Q: What does transition-state theory with Eckart tunneling on r²SCAN-D4//ωB97X-D3(BJ) give for the gas-phase reaction HN(CH3)2 + SiF(OSiH3)3 → HF + Si(OSiH3)3(N(CH3)2) (second reactant: a molecular model of a fluoride; surface modeled: silica) (remark: not checked against measurements)?
A: The log10 k at 100 °C (high-pressure limit, k in cm³ molecule⁻¹ s⁻¹) is -24.1, the log10 k at 200 °C (high-pressure limit, k in cm³ molecule⁻¹ s⁻¹) is -22.4, the log10 k at 300 °C (high-pressure limit, k in cm³ molecule⁻¹ s⁻¹) is -21.2 and the log10 k at 400 °C (high-pressure limit, k in cm³ molecule⁻¹ s⁻¹) is -20.4.

Q: What does r²SCAN ΔSCF on r²SCAN+rVV10 geometries give for a C atom (in C10H10Ru; bonded to 2 C and Ru, and to Si of the surface) of reacted RuCp2 (rearranged) on clean NiSi(010) surface (indexed in Pnma with b as the shortest axis) (adsorbate coverage of 0.89 per nm²) (remark: not checked against measurements; the thin slab distorts; the surface is metastable, as it has a lower form; other products may be lower)?
A: The C 1s XPS chemical shift vs. C bonded to H, 2 C and Ru in RuCp2 vapor with the work function of the adsorbate-free surface added is -0.84 eV, the initial-state part of the C 1s shift (relative to C bonded to H, 2 C and Ru in gaseous RuCp2, after adding the adsorbate-free surface's work function) is 1.69 eV and the final-state (screening) part of the C 1s shift (relative to C bonded to H, 2 C and Ru in gaseous RuCp2, after adding the adsorbate-free surface's work function) is -2.53 eV.

Task: estimate the optB88-vdW//rev-vdW-DF2 result for the reaction Mo(PhEt)2* → Mo(cyclo[C(CHCH3)CHCHCHCHCH])(PhEt)* + H* on Mo(110) precovered with 9.1 O per nm² (1.75 nm² cell, PhEt: ethylbenzene) (remark: the same calculation in rev-vdW-DF2 missed its lab check on clean surfaces' barriers; it binds differently on the clean surface; the clean surface's cell may differ in width).
Answer: change in apparent activation energy relative to the clean surface, both measured from the gas phase 0.68 eV

Q: What does PBEsol give for t-Hf$_{0.5}$Zr$_{0.5}$O$_{2}$:Ga (P42/nmc) with 12.5% Ga on the cation sublattice and 3.12% charge-compensating V_O on the O sublattice (coherent with the (001) plane of the polar phase at -2% biaxial strain, in its own most stable orientation, one SQS supercell (Hf$_{14}$Zr$_{14}$Ga$_{4}$O$_{62}$)) (remark: not checked against measurements; the tetragonal cell is distorted, and is tetragonal only on average)?
A: The pseudocubic short-axis length is 4.913 Å, the intermediate pseudocubic lattice parameter is 5.111 Å and the maximum pseudocubic lattice parameter is 5.139 Å.

Q: What does r²SCAN+rVV10 give for initially clean Ag(111) after adsorption of 3.5 Cl atoms per nm² (0.86 nm^2 surface supercell) (remark: from a provisional projection)?
A: The mean ICOHP per Cl–Ag bond for Cl adsorbed in an fcc hollow and coordinated to 3 Ag is -0.94 eV and the ICOBI_avg(Cl–Ag) for fcc-hollow Cl adatoms each bound to 3 Ag is 0.15.

Task: estimate the rev-vdW-DF2 result for the reaction Al(N(CH3)2)(Cp)* → Al(Cp)* + N(CH3)2* on Al/Rh-terminated RhAl(110) (remark: this method puts whole depositions too far uphill).
Answer: reaction energy for separately adsorbed reactants and products -0.04 eV

Task: estimate the r²SCAN+rVV10 result for one Ru atom on a free-standing octahedral (1T) SnS$_{2}$ monolayer missing one S atom from the upper face and a nearest S atom from the lower face (remark: not checked against measurements).
Answer: permeation barrier across the sheet, referenced to the landing site 1.83 eV

Task: estimate the RPBE//r²SCAN+rVV10 result for the etch step (*N)3Si(NH2) + HF(g) → (*N)3SiF + NH3(g) (HF replacing NH2) on amorphous Si$_{3}$N$_{4}$ slab bearing 4.3 NH$_{2}$ and 4.3 NH per square nanometer of surface (surface Si with pre-reaction bonds to N of 1.73, 1.73, 1.79 and 1.79 Å, of which the 1.73 Å one breaks, lateral cell area 1.16 nm²) (remark: r2SCAN+rVV10 missed its lab check on barriers; its edge-sharing tetrahedra may be unusually reactive; one patch of a glass that a learned potential made; one site of one small amorphous model; the surface is metastable, as it has a lower form).
Answer: activation energy E$_{a}$ with respect to the adsorbed reactant state 1.11 eV, saddle-point energy relative to the separated-reactant asymptote 0.47 eV and ΔE‡_rev (adsorbed products → TS) 1.70 eV

Q: What does harmonic transition-state theory on r²SCAN+rVV10//rev-vdW-DF2 give for Al(N(CH$_{3}$)$_{2}$)2F* → Al(N(CH$_{3}$)$_{2}$)2* + F* on the Al-terminated Al$_{3}$Ta(110) surface (remark: the same calculation in rev-vdW-DF2 missed its lab check on barriers)?
A: The decadic logarithm of the forward rate coefficient in s⁻¹ at 200 °C is 3.7, the decadic logarithm of the forward rate coefficient in s⁻¹ at 300 °C is 5.4, the decadic logarithm of the forward rate coefficient in s⁻¹ at 400 °C is 6.6, the 300 °C reverse rate constant per site at unit coverages, log10(k/s⁻¹) is 12.2 and the common logarithm of the reaction probability per molecule striking the surface from the gas at 300 °C is 0.0.

Q: What does RPBE at r²SCAN's lattice give for the Cl-Si pair (Cl$_{C}$–Si$_{C}$) in 4H-carborundum (4H polytype, charge +1, Cs symmetry, local vibrational mode: the 3rd highest of 3, mainly a stretch of Si-Si, in a phonon gap) (remark: its lab check passed, but had no case like this; the structure may be metastable in r2SCAN)?
A: The ν$_{harm}$ is 631 cm^-1.

Task: estimate the rev-vdW-DF2 result for N* on O-precovered, Al/Ni-terminated NiAl(110) (10.7 O/nm²) (cell cross-section 0.94 nm^2) (remark: the surface itself rearranges).
Answer: adsorbate net charge from Bader charge analysis -1.95 e, adsorption-induced work function shift Δφ -0.04 eV and highest harmonic vibrational frequency of the adsorbate 671 cm^-1

Task: estimate the r²SCAN ΔSCF on r²SCAN+rVV10 geometries result for a surface Ti atom (bonded to H and 7 Si, and to C and Al of the adsorbate; 0.1 Å above the adsorbate-free surface's top heavy atom) beside intact adsorbed AlMe3 on clean C54-TiSi$_{2}$(001) slab (adsorbate coverage of 0.64 per nm²) (remark: its lab check passed, but had no case like this; the thin slab distorts; the surface is metastable, as it has a lower form; its calibration, in a metal, may not carry over; a bond of the surface opens).
Answer: Ti 2p3/2 core-electron binding energy (CEBE) from E$_{F}$ on a scale anchored to one measured line 453.91 eV

Task: estimate the scalar-relativistic r²SCAN result for a pair of neutral P and Ta atoms in vacuum (energies in the center-of-mass system, collision at zero impact parameter, lowest state found) (remark: not checked against measurements).
Answer: distance of closest approach at 1000 eV 0.569 Å and distance of closest approach at 3000 eV 0.4002 Å

Task: estimate the ωB97M-V/C-PCM//B3LYP-D4 result for Ga–N hydrolysis (cluster: Ga(OH)$_{2}$(H$_{2}$O)-NH$_{2}$, model for: GaN, reagent and solvent: water) (3 extra explicit H2O, pure water, hydrolysis reaction) (remark: this method missed its lab check; includes the metal's uptake of water; the metal may hold too few waters).
Answer: Gibbs energy change ΔG for forming the prereaction complex from the separated reactants at 25 °C 7.2 kJ mol⁻¹, Gibbs free energy of activation for Ga–N bond cleavage at 25 °C relative to the separated reactants 39.5 kJ mol⁻¹ and Gibbs free energy of the product complex relative to the separated reactants at 25 °C 3.7 kJ mol⁻¹

Q: What does RPBE//rev-vdW-DF2 give for HBr adsorbed on N-terminated ε-TaN(10-11) (remark: the same calculation in rev-vdW-DF2 missed its lab check)?
A: The adsorption energy E$_{ads}$ (negative = bound) is -0.31 eV.

Task: estimate the PBE0-D3(BJ)//ωB97X-D3(BJ) result for the gas-phase ion-pair formation e⁻ + SiCl(NMe2)2 → Si(NMe2)2⁺ + Cl⁻ + e⁻ (remark: not checked against measurements).
Answer: thermochemical threshold E$_{th}$(0 K) 6.87 eV

Q: What does CCSD(T)//ωB97X-D3(BJ) give for the gas-phase dissociation AcOMe → CH3CO + OCH3 (parent molecule: methyl acetate) (remark: not checked against measurements)?
A: The bond dissociation energy D_0 is 4.27 eV.

Q: What does HISS give for the Sn-vacancy pair (Sn$_{Ga}$–V$_{Ga}$) in GaN (gallium mononitride) (M$_{tot}$ = 3 μ_B at q = +1, M$_{tot}$ = 2 μ_B at q = 0) (remark: the spin is unsure; this method missed its lab check)?
A: The transition level ε(0/+) measured from the VBM is 1.34 eV and the transition level ε(0/+) measured down from the CBM is 2.72 eV.

Q: What does r2SCAN give for an O atom (neighbours Zn at 1.88 Å (which has 4 O), Zn at 1.93 Å (4 O), In at 2.07 Å (5 O); 3.32 Å from the defect) at an O vacancy (charge 0; the missing O was bonded to 3 In; nearest metals In at 1.8 Å, In at 1.9 Å, In at 2.3 Å, Zn at 3.1 Å and Zn at 3.2 Å) in amorphous oxide of In and Zn in the atomic ratio 1:5 (remark: such values missed their lab check; a learned potential made the glass)?
A: The C_Q(¹⁷O) is 4.18 MHz and the quadrupolar asymmetry parameter η$_{Q}$ is 0.55.

Q: What does ωB97M-V/SMD//B3LYP-D4 give for the aqueous cleavage of the Ga-O bond of Ga(OH)2(H2O)-OGa(OH)2(H2O) (a cluster model of Ga2O3) by NH3 (3 further explicit waters, etchant at 1 mol/L, a path on which the metal first binds the new group) (remark: this method missed its lab check; the metal has fewer neighbors than in many solids, so may react far more easily than its film; the metal may hold too few waters; ωB97M-V's barriers on metals are below measured ones; forms with a further bridge, which can be much lower, were left out)?
A: The gas-phase ΔE$_{el}$ part of the activation Gibbs energy at 25 °C is 38.3 kJ mol⁻¹, the continuum solvation correction ΔΔG_solv to the free-energy barrier at 25 °C is 6.8 kJ mol⁻¹, the ΔZPE‡ at 25 °C is -6.6 kJ mol⁻¹, the ΔH‡_thermal (25 °C, excl. ZPE) is 0.0 kJ mol⁻¹ and the −TΔS‡ at 25 °C is -0.2 kJ mol⁻¹.

Task: estimate the RPBE//rev-vdW-DF2 result for cyclo[CCHCH2CHCHCH] adsorbed on Co(0001) (remark: the same calculation in rev-vdW-DF2 missed its lab check).
Answer: formation energy referenced to gas-phase CH$_{4}$ and H$_{2}$ 8.20 eV

Task: estimate the r2SCAN result for the (100) facet of MgO (magnesium monoxide) [Fm$\bar{3}$m, No. 225] (bulk cleaved between atomic layers separated by 2.10 Å, 16.8 Å slab with Mg and O in each outermost layer, after relaxation in the 1×1 in-plane cell) (remark: may be a surface state).
Answer: ionisation potential (vacuum level minus highest occupied level) 5.44 eV

Task: estimate the HSE06-D3(BJ) on r²SCAN+rVV10 geometries result for a parallel bilayer of MoSe2 in AbA AbA stacking (at +2% biaxial strain, sites lettered from the bottom, anions in capitals) (remark: not checked against measurements; sensitive to the layer spacing, which this method didn't relax).
Answer: energy relative to AbA BcB stacking 143.78 meV per unit cell

Task: estimate the CCSD(T)//ωB97X-D3(BJ) result for the gas-phase dissociative electron attachment e⁻ + SbHMe → SbH⁻ + CH3 (remark: not checked against measurements).
Answer: thermochemical threshold E$_{th}$(0 K) 0.92 eV